Simulation summary

Within r²SCAN+rVV10, K2Sb4S7 (C2/c) is found to have a cv at 298 K of 0.383 J/g·K.